Simulation summary

BaBeNpS4 (space group P2_1/m) by r2SCAN -> electron density of states mass 12 m_e, effective density of conduction states at 300 K 1.1e+21 per cm³, distance to the next conduction band of its spin 0.00 eV, distance to the conduction bottom of the other spin 0.89 eV, hole mass 0.73 m_e, hole density of states mass 0.70 m_e
NaAgPbCl4 (space group Imma) by r²SCAN+rVV10 -> electron density of states mass 1.4 m_e, effective density of conduction states at 300 K 4.3e+19 per cm³, distance to the next conduction band 0.45 eV, hole mass 3.3 m_e, hole density of states mass 4.8 m_e, effective density of valence states at 300 K 2.6e+20 per cm³
AgBiSnSe3 (space group P2_1/m) by r²SCAN+rVV10 -> electron density of states mass 0.95 m_e, effective density of conduction states at 300 K 2.3e+19 per cm³, distance to the next conduction band 0.11 eV, hole mass 0.46 m_e, hole density of states mass 2.0 m_e, effective density of valence states at 300 K 6.9e+19 per cm³
Cs2Ga2Sb2O7 (space group P-3m1) by r2SCAN -> electron density of states mass 1.4 m_e, effective density of conduction states at 300 K 4.3e+19 per cm³, distance to the next conduction band 0.99 eV, hole mass 16 m_e, hole density of states mass 27 m_e, effective density of valence states at 300 K 3.5e+21 per cm³
Li2VF6 (space group P4_2/mnm) by r²SCAN+U -> electron density of states mass 13 m_e, effective density of conduction states at 300 K 1.2e+21 per cm³, distance to the next conduction band of its spin 0.00 eV, distance to the conduction bottom of the other spin 0.79 eV, hole density of states mass 22 m_e, effective density of valence states at 300 K 2.5e+21 per cm³
LaMg2VN4 (space group Pmn2_1) by r2SCAN -> electron density of states mass 6.0 m_e, effective density of conduction states at 300 K 3.7e+20 per cm³, distance to the next conduction band 0.00 eV, hole mass 1.9 m_e, hole density of states mass 3.0 m_e, effective density of valence states at 300 K 1.3e+20 per cm³
C20H16N14Ni (space group P-1) by r²SCAN+rVV10 -> electron density of states mass 7.2 m_e, effective density of conduction states at 300 K 4.8e+20 per cm³, distance to the next conduction band of its spin 0.12 eV, distance to the conduction bottom of the other spin 0.04 eV, hole density of states mass 12 m_e, effective density of valence states at 300 K 1e+21 per cm³
LiMnAsO4 (lithium manganese arsenate) (space group Pnma) by r²SCAN+U -> electron density of states mass 0.47 m_e, effective density of conduction states at 300 K 8.1e+18 per cm³, distance to the next conduction band of its spin 1.14 eV, hole mass 13 m_e, hole density of states mass 11 m_e, effective density of valence states at 300 K 9.4e+20 per cm³
FrPbCl3 (space group P4/mbm) by r²SCAN+rVV10 -> electron density of states mass 0.49 m_e, effective density of conduction states at 300 K 8.6e+18 per cm³, distance to the next conduction band 0.10 eV, hole mass 0.27 m_e, hole density of states mass 0.26 m_e, effective density of valence states at 300 K 3.3e+18 per cm³
TlHgICl2 (space group P2_1/m) by r²SCAN+rVV10 -> electron density of states mass 1.4 m_e, effective density of conduction states at 300 K 4.1e+19 per cm³, distance to the next conduction band 0.26 eV, hole mass 2.1 m_e, hole density of states mass 6.5 m_e, effective density of valence states at 300 K 4.1e+20 per cm³
SrCuScTe3 (space group Cmcm) by r²SCAN+rVV10 -> electron density of states mass 0.76 m_e, effective density of conduction states at 300 K 1.7e+19 per cm³, distance to the next conduction band 0.15 eV, hole mass 0.38 m_e, hole density of states mass 0.47 m_e, effective density of valence states at 300 K 8.1e+18 per cm³
RbCeSn2Br8 (space group P-1) by r²SCAN+U -> electron density of states mass 11 m_e, effective density of conduction states at 300 K 9.6e+20 per cm³, distance to the next conduction band of its spin 0.00 eV, distance to the conduction bottom of the other spin 0.78 eV, hole density of states mass 19 m_e, effective density of valence states at 300 K 2e+21 per cm³
LuI3 (lutetium triiodide) (space group R-3) by r²SCAN+rVV10 -> electron density of states mass 6.7 m_e, effective density of conduction states at 300 K 4.4e+20 per cm³, distance to the next conduction band 0.03 eV, hole mass 1.1 m_e, hole density of states mass 1.9 m_e, effective density of valence states at 300 K 6.4e+19 per cm³
CaPtGeO6 (space group P-31c) by r2SCAN -> electron density of states mass 16 m_e, effective density of conduction states at 300 K 1.5e+21 per cm³, distance to the next conduction band of its spin 0.00 eV, hole mass 1.5 m_e, hole density of states mass 3.5 m_e, effective density of valence states at 300 K 1.7e+20 per cm³
Bi3TeBr7 (space group P3m1) by r²SCAN+rVV10 -> electron density of states mass 0.52 m_e, effective density of conduction states at 300 K 9.5e+18 per cm³, distance to the next conduction band 0.48 eV, hole mass 2.9 m_e, hole density of states mass 3.7 m_e, effective density of valence states at 300 K 1.8e+20 per cm³
SrHF (strontium hydride fluoride) (space group Pnma) by r2SCAN -> electron density of states mass 1.8 m_e, effective density of conduction states at 300 K 6e+19 per cm³, distance to the next conduction band 0.00 eV, hole mass 3.5 m_e, hole density of states mass 6.9 m_e, effective density of valence states at 300 K 4.5e+20 per cm³
Eu2Zn(BO3)2 (space group C2/m) by r2SCAN -> electron density of states mass 0.34 m_e, effective density of conduction states at 300 K 4.9e+18 per cm³, distance to the next conduction band of its spin 0.11 eV, distance to the conduction bottom of the other spin 0.11 eV, hole mass 13 m_e, hole density of states mass 12 m_e
antifluorite dipotassium hexachlororhenate by r²SCAN+rVV10 -> electron density of states mass 2.8 m_e, effective density of conduction states at 300 K 1.2e+20 per cm³, distance to the next conduction band of its spin 0.17 eV, hole mass 1.8 m_e, hole density of states mass 3.0 m_e, effective density of valence states at 300 K 1.3e+20 per cm³
Rb3ScNp2S6 (space group C2/m) by r²SCAN+rVV10 -> electron density of states mass 0.68 m_e, effective density of conduction states at 300 K 1.4e+19 per cm³, distance to the next conduction band of its spin 0.38 eV, distance to the conduction bottom of the other spin 0.31 eV, hole mass 1.2 m_e, hole density of states mass 1.7 m_e
TlCuTcBr6 (space group P312) by r²SCAN+rVV10 -> electron density of states mass 4.6 m_e, effective density of conduction states at 300 K 2.4e+20 per cm³, distance to the next conduction band of its spin 0.04 eV, hole mass 2.6 m_e, hole density of states mass 3.1 m_e, effective density of valence states at 300 K 1.4e+20 per cm³
Bi5V2O12 (space group C2) by r²SCAN+U -> electron density of states mass 13 m_e, effective density of conduction states at 300 K 1.1e+21 per cm³, distance to the next conduction band of its spin 0.00 eV, hole mass 6.5 m_e, hole density of states mass 8.2 m_e, effective density of valence states at 300 K 5.8e+20 per cm³
NaLiTlSb (space group F-43m) by r2SCAN -> electron density of states mass 0.47 m_e, effective density of conduction states at 300 K 8e+18 per cm³, distance to the next conduction band 0.38 eV, hole mass 0.20 m_e, hole density of states mass 0.67 m_e, effective density of valence states at 300 K 1.4e+19 per cm³
RbAcCoO4 (space group P2_1/m) by r²SCAN+U -> electron density of states mass 23 m_e, effective density of conduction states at 300 K 2.7e+21 per cm³, distance to the next conduction band of its spin 0.00 eV, hole mass 47 m_e, hole density of states mass 25 m_e, effective density of valence states at 300 K 3.1e+21 per cm³
NpPuO5 (space group C2/c) by r2SCAN -> electron density of states mass 6.6 m_e, effective density of conduction states at 300 K 4.2e+20 per cm³, distance to the next conduction band of its spin 0.06 eV, distance to the conduction bottom of the other spin 0.98 eV, hole mass 4.1 m_e, hole density of states mass 2.5 m_e
K2Ag2ThTe4 (space group C2/m) by r²SCAN+rVV10 -> electron density of states mass 0.72 m_e, effective density of conduction states at 300 K 1.5e+19 per cm³, distance to the next conduction band 0.98 eV, hole mass 0.62 m_e, hole density of states mass 1.1 m_e, effective density of valence states at 300 K 3e+19 per cm³
Ca2AsI (space group R-3m) by r²SCAN+rVV10 -> electron density of states mass 1.1 m_e, effective density of conduction states at 300 K 2.9e+19 per cm³, distance to the next conduction band 1.31 eV, hole mass 1.7 m_e, hole density of states mass 2.4 m_e, effective density of valence states at 300 K 9.6e+19 per cm³
C7H13BCl3NTi (space group P2_1) by r²SCAN+rVV10 -> electron density of states mass 22 m_e, effective density of conduction states at 300 K 2.7e+21 per cm³, distance to the next conduction band 0.00 eV, hole mass 9.4 m_e, hole density of states mass 11 m_e, effective density of valence states at 300 K 8.6e+20 per cm³
AuNpO5 (space group C2/m) by r2SCAN -> electron density of states mass 8.4 m_e, effective density of conduction states at 300 K 6.1e+20 per cm³, distance to the next conduction band 0.02 eV, hole mass 1.4 m_e, hole density of states mass 4.4 m_e, effective density of valence states at 300 K 2.3e+20 per cm³
LiTlTiF6 (space group P312) by r2SCAN -> electron density of states mass 34 m_e, effective density of conduction states at 300 K 5e+21 per cm³, distance to the next conduction band 0.00 eV, hole mass 1.5 m_e, hole density of states mass 1.7 m_e, effective density of valence states at 300 K 5.3e+19 per cm³
Rb3Ca2Br3Cl4 (space group Immm) by r²SCAN+rVV10 -> electron density of states mass 0.42 m_e, effective density of conduction states at 300 K 6.9e+18 per cm³, distance to the next conduction band 0.39 eV, hole mass 4.3 m_e, hole density of states mass 8.4 m_e, effective density of valence states at 300 K 6.1e+20 per cm³
LiTl2PSe4 (space group I-4) by r²SCAN+rVV10 -> electron density of states mass 1.6 m_e, effective density of conduction states at 300 K 5.1e+19 per cm³, distance to the next conduction band 0.67 eV, hole mass 0.62 m_e, hole density of states mass 0.95 m_e, effective density of valence states at 300 K 2.3e+19 per cm³
LuBiO4 (space group P2_1/c) by r2SCAN -> electron density of states mass 0.35 m_e, effective density of conduction states at 300 K 5.3e+18 per cm³, distance to the next conduction band 1.33 eV, hole mass 4.4 m_e, hole density of states mass 6.6 m_e, effective density of valence states at 300 K 4.3e+20 per cm³